DFT results

With DFT-PBEsol, we obtain for AuRh2Zr2 (P4/mbm) an elastic stiffness constant C33 of 205.0 GPa, an elastic stiffness constant C44 of 65.23 GPa, an isotropic Poisson ratio (VRH) of 0.369, a longitudinal sound speed in the polycrystalline material of 4.657 km/s, a polycrystalline transverse sound velocity of 2.122 km/s and a θ_D from the mean sound velocity of 274.2 K.
With DFT-PBEsol, we obtain for neutral antisite Nb on the Mo sublattice (site 1 of 3) in Al4Mo11Nb (I-42m) (supercell of 32 atoms) a near-Fermi-level density of states (DOS, window half-width ≈ 0.4 eV) of 0.412 states/eV per atom.
With DFT-PBEsol, we obtain for Ni4Au3In2 (C2/m) an E_f of -0.07 eV atom⁻¹.
With DFT-HSE06, we obtain for neutral interstitial Ca in ordered Sr0.5Ca0.5O (P4/mmm) (supercell of 32 atoms) (remark: doubtful: the moment doesn't fit the electron count, so bands are partly filled on this k-mesh) a computed largest E_g near the Fermi energy of 4.018 eV, a computed E_gap (HOMO-LUMO) of 0.000 eV, a total magnetic moment per cell of 1 μB and a maximum site-projected spin moment of 0.082 μB.
With DFT (LDA), we obtain for Co2AlSiGe2 (P-4m2) (remark: doubtful: it includes the strain energy of another functional's geometry) a formation energy referenced to the P4/nmm phases of CoSiGe and CoAlGe of -7.217 meV per atom.
With DFT-HSE06, we obtain for the (110) MoW2Ge3Si3 surface (I4mm) (t_film = 4.6 Å) a computed E_gap of 0.00 eV.
With DFT-PBEsol, we obtain for the (11-20) Sn2AsTe surface (R-3m) (t_film = 4.2 Å) a surface energy γ of 0.31 J/m².
With r2SCAN+SOC, we obtain for HfMg14Ca (P-6m2) a near-Fermi-level density of states (DOS, window half-width ≈ 0.4 eV) of 0.519 states/eV per atom.
With DFT-HSE06, we obtain for a neutral H vacancy in BaAlSnH (P3m1) (36-atom cell) a computed E_gap (HOMO-LUMO) of 0.000 eV.
With DFT-r2SCAN, we obtain for ordered Ge0.5Si2.5C (P3m1) a near-Fermi-level density of states (DOS, window half-width ≈ 0.4 eV) of 0.171 states/eV per atom.
With DFT-PBEsol, we obtain for the (100) Al2ScSi surface (I-4m2) (t_film = 5.8 Å) a surface energy γ of 1.42 J/m².
With DFT-r2SCAN, we obtain for Ag3K2RbC6 (C2/m) a polycrystalline transverse sound velocity of 2.180 km/s and a θ_D from the mean sound velocity of 248.0 K.
With DFT-PBEsol, we obtain for the (010) ordered MnP0.5As0.5 surface (Pmn2_1) (t_film = 10.6 Å) a surface energy γ of 2.21 J/m².
With MACE-MPA-0+D3(BJ) (machine-learned potential), we obtain for SbTeBr (P3m1) a bulk elastic modulus of 22 GPa.
Calculations on NiZnMg2O4 (Pm) with DFT (LDA) yield a net magnetization of 0.25 μ_B/atom.
Calculations on a nanosheet of ordered Sn0.5Ge0.5Te (R3m) (1L) with rev-vdW-DF2 (remark: doubtful) yield a conduction band minimum below the vacuum level of 4.59 eV.